Sr2LuBiO6 (space group C2/m), +0.8% biaxial strain in the (010) plane by r2SCAN => V/N 15 A^3/atom